hydroxylated wurtzite ZnO(0001) with 5.6 bridging OH per nm², etch step *Zn + *OH + HF(g) + NH3(g) → *Zn-F + H2O(g) + NH3(g) (HF turning OH into H2O, with NH3 as the proton's relay), A<sub>cell</sub> = 1.08 nm²; HSE06-D3(BJ)//r2SCAN+rVV10 (remark: the polar slab has an unscreened field); theoretical electronic gap of the starting thin slab model, counting surface states: 2.83 eV; E<sub>HOMO</sub> (slab, before reaction, vs. vacuum): -5.01 eV; slab conduction band minimum (CBM) including surface states, relative to vacuum, before reaction: -2.18 eV; theoretical E<sub>LUMO</sub> − E<sub>HOMO</sub> of the reacted thin slab (surface states counted, any gas product removed): 2.86 eV; slab HOMO energy vs. vacuum after reaction, with any gas-phase product removed: -6.35 eV; bottom of the slab's unoccupied states relative to vacuum at the end of the step, with any evolved gas removed: -3.49 eV
amorphous Ga-Zn mixed oxide with a molar Ga-to-Zn ratio of 2:1, O atom (bonded to 3 Ga; 2.96 Å from the defect) at interstitial H (charge +1; as a hydroxyl; nearest metals Ga at 2.4 Å, Ga at 2.4 Å, Ga at 2.6 Å, Ga at 2.9 Å and Ga at 2.9 Å); HSE06 on r2SCAN geometries (remark: such values missed their lab check; a learned potential made the glass; includes a lasting rearrangement of the glass); C_Q (e²qQ/h) of ¹⁷O: 5.81 MHz
F on O's site in amorphous Ga-Zn oxide (Ga:Zn = 1:2), mean over sites, Fermi level at the conduction band minimum, against ½F2 and ½O2; HSE06 (relaxed in HSE06) (remark: a learned potential made the glass; not checked against measurements); formation energy of the defect in the +1 charge state: -0.45 eV
polar orthorhombic (Pca21) Hf0.5Zr0.5O2 with N on 3.12% of the anion sites and compensating vacancies on 1.56% of the O sites, (111) film at +2% biaxial strain, one quasi-random Hf16Zr16O61N2 cell, uniform polarization reversal with the polar and spacer layers swapping roles; PBEsol (remark: the same calculation in r2SCAN+rVV10 missed its lab check; real films switch at far lower fields); forward-switching intrinsic E<sub>c</sub>, from the steepest gradient of the energy–polarization path: 8.6 MV/cm; ideal coercive field from the steepest point of the switching energy profile, backward: 5.0 MV/cm
InGaZnO<sub>4</sub> (amorphous, quench rate = 3 K/ps), O atom (bonded to 1 In and 2 Ga; 3.97 Å from the defect) at an O vacancy (charge +2; the missing O was bonded to 1 Ga and 2 Zn; nearest metals Zn at 2.1 Å, Ga at 2.1 Å, Zn at 2.9 Å, In at 2.9 Å and Ga at 3.1 Å); r²SCAN (remark: such values missed their lab check; a learned potential made the glass; includes a lasting rearrangement of the glass); C_Q (e²qQ/h) of ¹⁷O: 5.57 MHz; electric-field-gradient (EFG) asymmetry η: 0.28
gas-phase oxidative addition of Cl2 to PtCl2(CO)2 to form PtCl4(CO)2; transition-state theory with Eckart tunneling on PW6B95-D3(BJ)//ωB97X-D3(BJ) (remark: the same calculation in ωB97M-V missed its lab check on rates; spin-contaminated; may be far slower at low pressure); log10 of the bimolecular rate constant in cm³/(molecule·s) at 100 °C (high-pressure limit): -41.7; log10 of the bimolecular rate constant in cm³/(molecule·s) at 200 °C (high-pressure limit): -35.7; log10 of the bimolecular rate constant in cm³/(molecule·s) at 300 °C (high-pressure limit): -31.8; log10 of the bimolecular rate constant in cm³/(molecule·s) at 400 °C (high-pressure limit): -29.1
interstitial O near the SiO<sub>2</sub>/4H-SiC interfaces on both polar faces, 4.6 Å into the 4H-SiC from interface 1, the Si face, (0001), of 4H-SiC against SiO2, bonded to 1 C + 1 Si at charge 0, bonded to 3 Si at charge -2, Fermi level at the VBM of 4H-SiC, against O2 molecules; HSE06 (remark: one site in one model; a charge may be bound only by the small cell; not checked against measurements); formation energy, charge state -1: 3.91 eV
amorphous In-Zn oxide (In:Zn = 2:1), In atom (bonded to 5 O at 2.05 to 2.27 Å), defect-free, quenched sample 3; r²SCAN (remark: such values missed their lab check, which had only other elements; a learned potential made the glass); ¹¹⁵In quadrupole coupling C_Q (eQV_zz/h): -211 MHz; electric-field-gradient (EFG) asymmetry η: 0.70
cubic SrTiO<sub>3</sub> (Pm-3m) with Y at 3.7% of the Sr positions and a dopant density of 6.2 × 10²⁰ /cm³, neutral dopants on a regular lattice, r2SCAN cell of the dopant-free crystal, SOC off; LAK on r2SCAN geometries (remark: not checked against measurements; forms that distort the whole host were lower); free electrons per dopant: 1
aqueous SiF<sub>3</sub>-N(CH<sub>3</sub>)SiH<sub>3</sub> + OH⁻ reaction (Si–N cleavage, SiCN cluster model), 3 added explicit waters, c(etchant) = 1 mol/L, along the associative path; LC-ωPBE-D3(BJ)/SMD//B3LYP-D4 (remark: this method missed its lab check); product-complex free energy at 25 °C, referenced to the free reactants: -95.0 kJ/mol
amorphous In-Zn mixed oxide with a molar In-to-Zn ratio of 1:2, O atom (bonded to 4 Zn; 3.46 Å from the defect) at an O vacancy (charge 0; the missing O was bonded to 2 In and 1 Zn; nearest metals In at 1.6 Å, Zn at 1.6 Å, In at 2.1 Å, Zn at 2.9 Å and Zn at 3.2 Å); r²SCAN (remark: such values missed their lab check; a learned potential made the glass); C_Q (e²qQ/h) of ¹⁷O: 2.02 MHz; electric-field-gradient (EFG) asymmetry η: 0.58
splitting of the silicon model compound Si(SiH<sub>3</sub>)<sub>2</sub>(OH)-SiH<sub>3</sub> at the Si-Si bond by the OH⁻ anion in water, 2 added explicit waters, c(etchant) = 1 mol/L, along the associative path; PBE0-D3(BJ)/SMD//B3LYP-D4 (remark: this method missed its lab check); overall free-energy barrier ΔG‡ (25 °C, largest climb from the reactants or any earlier minimum): 62.4 kJ/mol; decadic logarithm of the Eyring–Polanyi rate per bond in s⁻¹ at 25 °C with etchant at 1 mol dm⁻³: 1.9
interstitial Pd in amorphous TiB<sub>2</sub>, relaxed from the largest voids, site-averaged; r²SCAN (remark: a learned potential made the glass); Bader charge of Pd at the saddle point of the lowest-barrier hop: -0.54 e; Bader volume of Pd at the saddle point of the lowest-barrier hop: 17.5 Å3; magnetic moment of Pd at the saddle point of the jump with the lowest migration barrier: 0 μB; d<sub>min</sub>(Pd–X), X = any atom, at the lowest-energy-barrier saddle point: 2.04 angstrom
diamond cubic Si (Fd-3m), Au on Si's site next to S on Si's site, in its lowest form at each charge; r²SCAN (remark: the spin is unsure); lowest principal value of the elastic dipole tensor for q = +1, E<sub>F</sub> = E<sub>VBM</sub> (positive = expansive): -0.7 eV; second-largest principal value of the elastic dipole tensor P<sub>ij</sub> at q = +1 with the Fermi level at the valence band edge (positive sign for expansion): -0.7 eV; largest elastic dipole eigenvalue at charge +1, Fermi energy at the valence-band maximum (positive if the lattice expands): 7.4 eV
isolated Sn adatom on Zn(0001); transition-state theory on r2SCAN+rVV10 (remark: this method missed its lab check on barriers; only a scale, as the barrier is under 3 kT); adatom hop rate per path along the easy diffusion direction at 25 °C: 1.1e+11 s⁻¹; adatom hop rate per path along the easy diffusion direction at 100 °C: 2e+11 s⁻¹; adatom hop rate per path along the easy diffusion direction at 250 °C: 3.8e+11 s⁻¹; adatom hop rate per path along the easy diffusion direction at 400 °C: 5.3e+11 s⁻¹
the reaction Mo(PF3)* → Mo* + PF3* on Si-terminated hexagonal MoSi2(10-11); optB88-vdW//rev-vdW-DF2 (remark: the same calculation in rev-vdW-DF2 missed its lab check; only an estimate, as no saddle converged); transition-state energy relative to the adsorbed reactant: 1.11 eV